When Hg₂NbF₆ (space group P3̄1m) is calculated with r2SCAN meta-GGA, the V/N is 16.7 Å^3/atom.
We ran DFT (PBEsol) on HoCoGe2 (space group Cmcm) and found that its V/N is 17.2 Å^3/atom.